DFT results

crystal; space group; system; theory; remark; result
Cd3HgS3Se; P3m1; -; PET-OMAD-S+D3(BJ) (machine-learned potential); without LO-TO splitting; highest phonon wavenumber at q = 0 (without LO–TO splitting) 300 cm-1
orthorhombic intermetallic Nb₂PtPd₃; Pmm2, orthorhombic; -; optB88-vdW; -; volume per atom 15.9 Å3/atom
ScInAl2N4; C2/m; +1% biaxial strain in the (001) plane; DFT (PBEsol); -; calculated Eg (direct) 2.023 eV
monoclinic BiAs₂PS₆; Pm, monoclinic; -; DFT (LDA); doubtful: it includes the strain energy of another functional's geometry; alloy formation enthalpy from the P21/m parent compounds BiAs₃S₆ and BiP₃S₆ -0.302 meV atom⁻¹